Simulation summary

Crystal	Space group	System	Method	Remark	Result	observed
ferrous oxide	C2/c, no. 15	-	PBEsol+DMFT at 600 K with no U on the anions, paramagnetic, at long wavelengths	-	long-wavelength refractive index from DMFT 2.08	FeO (Fm-3m): refractive index = 2.32 (at 589 nm, approximate value)
holmium scandium oxide (121)	Pnma, no. 62	-	DFT-r2SCAN	4f levels left out	IP 6.46 eV	-
LaFeSi2	Cmcm, no. 63	-	DFT-r2SCAN	-	atomic volume 18.6 Å³/atom	-
sodium metaborate	R-3c, no. 167	-	DFT-r2SCAN	-	modulus of elasticity in shear 23 GPa; modulus of elasticity 60 GPa	-
Zn2TeS	I-42d	temperature: 300	DFT-r2SCAN	-	κ_L,c(300 K) from DFT (r2SCAN) + phonon BTE 14.56 W/m-K	-
Cs2Zn3S4 (112)	Ibam, no. 72	-	DFT-r2SCAN	-	surface energy per unit area 0.36 J/m²	-
InSnBi	I41md, no. 109	-	r2SCAN+rVV10, for the best-conducting or the mean polarisation	above a zero of ε1 at 0.28 eV that is too damped to count	lowest plasmon energy for the most conductive or the average polarisation 12.05 eV	-
MnFeGa2	I4/mmm	-	DFT-r2SCAN	-	modulus of elasticity in shear 56 GPa; modulus of elasticity 145 GPa	-
ordered Mg0.5Hg0.5Te	P-4m2, no. 115	temperature: 300, mass of: Hg, mass: 112.4	Boltzmann equation in r2SCAN+rVV10, with Hg's mass set to 112.4	-	wave-like tunneling fraction of the lattice thermal conductivity at 300 K from the Boltzmann transport equation in r2SCAN with the mass of one element altered 4.47 %; Γ_4ph/Γ_total of heat-carrying phonons at 300 K (r2SCAN, BTE, mass of one element changed) 39.0 %; Λ_50 at 300 K (phonon BTE, r2SCAN, mass of one element changed) 13.9 nm; κ_L along a at 300 K (BTE, r2SCAN, one element's mass modified) 1.57 W/m-K; r2SCAN lattice thermal conductivity κ_lat in the b direction at 300 K from the Boltzmann transport equation with one element's mass altered 1.57 W/m-K; κ_L along c at 300 K (r2SCAN BTE, mass of one atomic species changed) 1.25 W/m-K	-
Ho4Zr3O12	P-1, no. 2	-	r2SCAN+rVV10	4f moments left out	net magnetization 0.00 μB per atom	-
Cu6Mn9O20	P-1	-	r2SCAN+U	-	E_f -1.57 eV/atom	-
SrZr4(AsO4)6	R-3, no. 148	-	DFT-r2SCAN	-	average sound velocity v_m 3.37 km/s; fastest elastic wave speed in any crystal direction 5.89 km/s; minimum sound velocity over all directions 2.59 km/s; Z_ac (polycrystalline) 19.2 MRayl; Cahill's glass limit of the phonon thermal conductivity at 300 K 0.89 W/m-K	-
dysprosium orthoniobate	I41/a, no. 88	-	PBE0	-	static dielectric constant 18.0	DyNbO4 (C2/c): static permittivity = 17.8 (ceramic, microwave frequency (GHz))
TmGaO3	P63cm, no. 185	-	DFT-r2SCAN	4f levels left out	calculated VBM–CBM gap 3.70 eV	-
SrAl2S4	Cccm	-	r2SCAN+rVV10	-	net magnetization 0.00 μB per atom	-
Cu5GeP	P4/mmm	(100) surface	DFT-r2SCAN	-	surface energy per unit area 1.02 J/m²	-